Calculated properties

Sc2InN3 (space group P-3m1), (10-10) surface, 5.6 Å film; DFT (PBE); ionization energy 3.95 eV
GaAl₂P₃ (space group Imm2); PET-OMAD-S (machine-learned potential); volume 20.4 Å³/atom
Hf₃Zr₃C₂N₄ (space group Amm2); PET-MAD-S 1.6 (machine-learned potential); volume 12.2 Å³/atom
hexagonal diamond Si (space group P6₃/mmc), (0001) surface plane, d_slab = 12.7 Å, hydrogen termination; DFT (PBE); ionization energy 4.57 eV
GaAlN2 (space group P4/mmm), neutral Ga vacancy, under +0.8% of biaxial strain in the (001) plane, 32-atom cell; r2SCAN+D3(BJ); largest spin moment on one atom 0.201 μB
ScBiSb2Te6 (space group Pm), sheet, 2 layers; DFT-LDA (remark: doubtful); ionization energy 5.50 eV
Al₂Cu (space group P3̄m1), neutral point defect Cᵢ, supercell size: 27 atoms; PBE+D3(BJ); density of states within about 0.4 eV of the Fermi level 0.286 states/eV per atom
BeZn2S2Se (space group Imm2), (010) surface, 22.2 Å film; revPBE+D3(BJ); electron affinity 2.97 eV